Computed values

*CH3OH → *CH3O + *H on CH2CHCHCH2*-precovered Mo(110), 1.8 CH2CHCHCH2* nm⁻², supercell area of 1.12 nm² | harmonic transition-state theory on optB88-vdW//rev-vdW-DF2 (remark: the same calculation in rev-vdW-DF2 missed its lab check on clean surfaces' barriers; the layer has a lower arrangement that the search missed; any barrier to entering the layer is left out) | log10 of the reactive sticking probability at 300 °C, assuming no blocking by the layer 0.0
conversion of adsorbed HCOOH to adsorbed HCOO plus adsorbed hydrogen on Ru(10-15) covered beforehand by 0.6 p-cymene per nm², 1.69 nm² cell, cymene: p-cymene | harmonic transition-state theory on rev-vdW-DF2 (remark: this method missed its lab check on clean surfaces' barriers; the search may have missed a lower arrangement of the layer; any barrier to entering the layer is left out) | log10 of the reactive sticking probability at 300 °C, assuming no blocking by the layer 0.0
N2H4(ad) → NH2NH(ad) + H(ad) on EtCp/Rh(111) (EtCp precoverage 1.9 × 10¹⁴ cm⁻²), supercell area of 1.57 nm² | harmonic transition-state theory on RPBE//rev-vdW-DF2 (remark: any barrier to entering the layer is left out) | log10 of the reactive sticking probability at 300 °C, assuming no blocking by the layer -7.6